LAK on r²SCAN geometries predicts that a Ga atom (bonded to 4 O; 3.86 Å from the defect) at an O vacancy (charge +2; the missing O was bonded to 1 In, 1 Ga and 1 Zn; nearest metals Ga at 1.8 Å, Zn at 1.8 Å, In at 2.2 Å, Zn at 2.8 Å and Zn at 3.3 Å) in amorphous InGaZnO4 of low density (5.53 g/cm³) (remark: such values missed their lab check; a learned potential made the glass) has a quadrupole coupling C_Q of ⁷¹Ga of 20.3 MHz. HSE06 on r²SCAN geometries predicts that a Ga atom (bonded to 5 O; 3.72 Å from the defect) at interstitial H (charge -1; as H on metal; nearest metals Ga at 1.5 Å, Ga at 2.9 Å, Ga at 2.9 Å, Ga at 3.0 Å and Ga at 3.0 Å) in amorphous Ga2O3 (remark: such values missed their lab check; a learned potential made the glass; usually not the lowest form at this charge; includes a lasting rearrangement of the glass) has a quadrupole coupling C_Q of ⁷¹Ga of 13.4 MHz.